DFT results

orthorhombic Co6Ga5Ge (Cmmm, orthorhombic), (0 1 0) facet, 6.0 Å film by PBEsol -> computed band-gap energy 0.0 eV